Formula & Space group & Case & Functional & Result \\
\hline
Al2NP & P3m1 & - & r2SCAN+D3(BJ) & mean atomic volume 14.8 Å3/atom \\
Hf$_2$ZrPb$_3$ & Cmmm, no. 65 & - & PET-OMat-S (machine-learned potential) & mean atomic volume 24.0 Å3/atom \\
Ba$_3$SrCo$_2$Pd$_2$N$_2$ & Fmmm, no. 69 & - & PBEsol & heat of formation -0.46 eV/atom \\
AlB2-type CrB$_2$ & - & [1-100], [11-20] shear strain component = +0.75% & HSE06 & net magnetization 0.78 μB/atom \\